DFT results

We ran r2SCAN meta-GGA on Sc6AsTe3Se2 (C2/m) (remark: metallic, and in good metals electrons carry most of the heat) and found that its B/G is 1.73, its longitudinal sound velocity v_L is 5.00 km/s, its transverse speed of sound is 2.86 km/s, its mean sound velocity v_m is 3.18 km/s, its Debye temperature T_D is 333 K and its amorphous limit of the lattice thermal conductivity is 0.74 W/mK.
We ran r2SCAN meta-GGA on AlGaPt2Fe2Ti2 (P-4m2) (remark: metallic, and in good metals electrons carry most of the heat) and found that its B/G is 2.29, its longitudinal sound velocity v_L is 5.20 km/s, its transverse speed of sound is 2.73 km/s, its mean sound velocity v_m is 3.05 km/s, its Debye temperature T_D is 377 K and its amorphous limit of the lattice thermal conductivity is 1.0 W/mK.
When Y2GeO7C (P-1) is calculated with r2SCAN meta-GGA, the B/G is 2.35, the longitudinal sound velocity v_L is 6.57 km/s, the transverse speed of sound is 3.43 km/s, the mean sound velocity v_m is 3.84 km/s, the Debye temperature T_D is 500 K and the amorphous limit of the lattice thermal conductivity is 1.4 W/mK.
We ran r2SCAN meta-GGA on U2SiO8·2H2O (Fddd) and found that its B/G is 2.05, its longitudinal sound velocity v_L is 4.44 km/s, its transverse speed of sound is 2.41 km/s, its mean sound velocity v_m is 2.69 km/s, its Debye temperature T_D is 343 K and its amorphous limit of the lattice thermal conductivity is 0.95 W/mK.
We ran r2SCAN+U on Ni2Mn3O8 (C2/m) and found that its B/G is 1.95, its longitudinal sound velocity v_L is 7.10 km/s, its transverse speed of sound is 3.92 km/s, its mean sound velocity v_m is 4.37 km/s, its Debye temperature T_D is 604 K and its amorphous limit of the lattice thermal conductivity is 1.8 W/mK.
When Sc6C2PS3 (C2/m) is calculated with r2SCAN meta-GGA (remark: metallic, and in good metals electrons carry most of the heat), the B/G is 1.36, the longitudinal sound velocity v_L is 8.13 km/s, the transverse speed of sound is 4.95 km/s, the mean sound velocity v_m is 5.47 km/s, the Debye temperature T_D is 642 K and the amorphous limit of the lattice thermal conductivity is 1.6 W/mK.
When Ba2Ni4CuSi4 (C2/m) is calculated with r2SCAN meta-GGA (remark: metallic, and in good metals electrons carry most of the heat), the B/G is 2.15, the longitudinal sound velocity v_L is 4.62 km/s, the transverse speed of sound is 2.48 km/s, the mean sound velocity v_m is 2.77 km/s, the Debye temperature T_D is 312 K and the amorphous limit of the lattice thermal conductivity is 0.76 W/mK.
When ReK2F8 (Pnma) is calculated with r2SCAN meta-GGA, the B/G is 2.04, the longitudinal sound velocity v_L is 3.20 km/s, the transverse speed of sound is 1.74 km/s, the mean sound velocity v_m is 1.94 km/s, the Debye temperature T_D is 238 K and the amorphous limit of the lattice thermal conductivity is 0.63 W/mK.